Computed values

Within AM05, tetragonal ZnPdTi2 (space group P4/mmm) (-3% biaxial strain parallel to (001)) is found to have a near-Fermi-level density of states (DOS, window half-width ≈ 0.2 eV) of 1.086 states/eV per atom and a ⟨v_F⟩ of 2.379 10⁵ m/s. Within WC, Ga3Al3N5P (space group Cm) (remark: doubtful: it includes the strain energy of another functional's geometry) is found to have a heat of formation of -0.7 eV/atom. Within DFT-PBE, eta2-CuAl (space group C2/m) ((100) biaxial strain, ε_∥ = +2.4%, ε_⊥ = 0) is found to have a nearest-neighbor distance averaged over all atoms of 2.509 angstrom, a shortest Al–X distance (X in the first shell) of 2.424 angstrom and a d_max from Al to its first coordination shell of 3.132 angstrom. Within DFT-PBEsol, trigonal AlNO4 (space group P3_121) (remark: without LO-TO splitting) is found to have a maximum zone-center phonon frequency (no LO-TO splitting) of 1046 cm-1. Within DFT-PBEsol, rhombohedral ordered Mg0.5Zn0.5SnO3 (space group R3) (-1.5% biaxial strain parallel to (0001)) is found to have a lattice parameter a of 5.210 angstrom, a lattice constant c of 14.27 angstrom, a mass per unit volume of 6.282 g/cm³, a nearest-neighbor distance averaged over all atoms of 2.022 angstrom, a shortest Sn–X distance (X in the first shell) of 2.021 angstrom and a d_max from Sn to its first coordination shell of 2.138 angstrom. tetragonal ordered Nb0.5Ta0.5W (space group P4/mmm) was studied in DFT-PBEsol, where its volume equals 16 Å^3/atom. hexagonal Ga3Ti2Hf3 (space group P6_3/mcm) (-1.2% biaxial strain parallel to (0001)) was studied in DFT-r2SCAN, where its out-of-plane strain normal to (0001) equals 0.569 %. CaYPS (space group P4/mmm) (-1.6% biaxial strain in the (100) plane) was studied in DFT-PBE, where its near-Fermi-level density of states (DOS, window half-width ≈ 0.2 eV) equals 0.030 states/eV per atom. Within DFT (LDA), tetragonal ordered Hf0.5Zr0.25Ti0.25O2 (space group P-4m2) (+0.8% biaxial strain parallel to (001)) (remark: without LO-TO splitting) is found to have a maximum zone-center phonon frequency (no LO-TO splitting) of 667 cm-1. SnGeO4 (space group Cmmm) (+1% biaxial strain in the (001) plane, other dimensions held) was studied in PBE0@PBE, where its calculated lowest direct bandgap equals 3.266 eV. Within rev-vdW-DF2, rhombohedral NaPO3 (space group R3m) (remark: without LO-TO splitting) is found to have a maximum zone-center phonon frequency (no LO-TO splitting) of 1207 cm-1. Within DFT-PBE, orthorhombic Al3B4N6P (space group Imm2) (+3% biaxial strain parallel to (100)) is found to have a near-Fermi-level density of states (DOS, window half-width ≈ 0.4 eV) of 0.083 states/eV per atom, a strain energy per atom of 24.62 meV per atom and a mean in-plane stress σ_∥ (positive = tensile) of 14.76 GPa. Within MACE-MPA-0 (machine-learned potential), AgGaTe2 (space group I-42d) is found to have a heat of formation of -0.3 eV/atom. In experiments on AgGaTe2 (I-42d), the formation enthalpy is -140.2 kJ/mol. AcN (space group P63mc) was studied in DFT-PBEsol, where its near-Fermi-level density of states (DOS, window half-width ≈ 0.2 eV) equals 0.075 states/eV per atom. monoclinic GeTi2O6 (space group C2) was studied in AM05 (remark: doubtful: it includes the strain energy of another functional's geometry), where its heat of formation equals -2.5 eV/atom. trigonal MoNbN2 (space group P3m1) (external pressure of 12 GPa) was studied in PET-MAD-S 1.6 (machine-learned potential), where its volume equals 12 Å^3/atom. monoclinic MnCl2 (space group C2/m) was studied in HSEsol, where its magnetic moment per atom equals 0.0 μ_B/atom. Within PBE+U, tetragonal TaNiAgO4 (space group P4_322) is found to have a volume of 13 Å^3/atom. cubic Ni6PtFe (space group Fm-3m) (+2% biaxial strain parallel to (111)) was studied in DFT-PBE, where its magnetic moment per atom equals 0.9 μ_B/atom. NaBaHfBiO6 (space group P4/nmm) was studied in SevenNet-0 (machine-learned potential), where its heat of formation equals -2.3 eV/atom. monoclinic SnHfO4 (space group P2_1/c) (+3% [001] uniaxial strain) was studied in DFT-PBEsol, where its lattice parameter a equals 5.821 angstrom, its cell length b equals 4.700 angstrom, its lattice constant c equals 5.935 angstrom, its mass per unit volume equals 8.058 g/cm³, its nearest-neighbor distance averaged over all atoms equals 2.070 angstrom and its shortest Hf–X distance (X in the first shell) equals 2.078 angstrom. Ni2Ga2N (space group P4/mmm) (on the lattice of Ni2Fe2N) was studied in DFT-PBEsol, where its magnetic moment per atom equals 0.0 μ_B/atom. Within PET-OMat-S (machine-learned potential), Mn3Ru3Ge2 (space group Amm2) is found to have a lowest optical-branch frequency at the BZ center (negative for an imaginary mode) of 56.71 cm-1. hexagonal SnZnO2 (space group P-6m2) was studied in rev-vdW-DF2, where its mass per unit volume equals 5.137 g/cm³, its nearest-neighbor distance averaged over all atoms equals 2.045 angstrom, its lattice parameter a equals 3.311 angstrom, its lattice constant c equals 14.72 angstrom and its average distance from the O site to its first coordination shell equals 2.103 angstrom.